Calculated properties

Within r²SCAN+rVV10, a neutral phosphorus vacancy (V<sub>P</sub>) (next to 3 Al and 1 Ga) in GaAl<sub>2</sub>N<sub>2</sub>P (P1, No. 1) (24-atom simulation cell, with respect to the elemental phases) (remark: doubtful: it includes the strain energy of another functional's geometry) is found to have an E<sub>form</sub> of 2.39 eV.